Simulation summary

- (100) tetragonal Al1 Ba1 Ga1 Te4 surface in P4/nbm, no. 125, 8.4 Å thin film: HSE06 hybrid DFT average nearest-neighbour interatomic distance 2.755 Å, slab thickness between the outermost nuclei 7.284 Å, minimum atomic pair distance r_min 2.618 Å
- (001) orthorhombic Mg2 Pt1 Sr1 surface in Cmcm, no. 63, 4.1 Å thin film: r2SCAN meta-GGA average nearest-neighbour interatomic distance 2.764 Å, slab thickness between the outermost nuclei 2.922 Å, minimum atomic pair distance r_min 2.661 Å
- (100) tetragonal Mo1 O4 Ta1 surface in I4₁md, no. 109, 3.4 Å thin film: r2SCAN meta-GGA average nearest-neighbour interatomic distance 1.928 Å, slab thickness between the outermost nuclei 2.556 Å, minimum atomic pair distance r_min 1.849 Å
- (101̄0) hexagonal Al3 Ru1 Sc2 surface in P6₃/mmc, no. 194, 13.7 Å thin film: r2SCAN meta-GGA average nearest-neighbour interatomic distance 2.738 Å, slab thickness between the outermost nuclei 12.28 Å, minimum atomic pair distance r_min 2.582 Å
- CaPtCuGa2 in P4/nmm, (100) surface, 4.3 Å film: r2SCAN meta-GGA average nearest-neighbour interatomic distance 2.554 Å, slab thickness between the outermost nuclei 2.799 Å, minimum atomic pair distance r_min 2.456 Å
- (001) monoclinic Mg1 O4 Ru1 surface in P2₁/c, no. 14, 10.0 Å thin film: r2SCAN meta-GGA average nearest-neighbour interatomic distance 1.851 Å, slab thickness between the outermost nuclei 9.354 Å, minimum atomic pair distance r_min 1.743 Å
- (100) tetragonal ordered Mg₀.₅Zn₀.₅O surface in P4/nmm, no. 129, 4.5 Å thin film: HSE06 hybrid DFT average nearest-neighbour interatomic distance 2.063 Å, slab thickness between the outermost nuclei 2.930 Å, minimum atomic pair distance r_min 2.028 Å
- (100) tetragonal Ag2 Ba1 Ge2 surface in I4/mmm, no. 139, 4.6 Å thin film: r2SCAN meta-GGA average nearest-neighbour interatomic distance 2.695 Å, slab thickness between the outermost nuclei 2.428 Å, minimum atomic pair distance r_min 2.452 Å